## an isolated pair of neutral Sc and Sr atoms, lowest electronic state found, head-on collision, by centre-of-mass energy
scalar-relativistic ωB97M-V results
remark: not checked against measurements
distance of closest approach at 1000 eV: 0.561 Å
distance of closest approach at 3000 eV: 0.3857 Å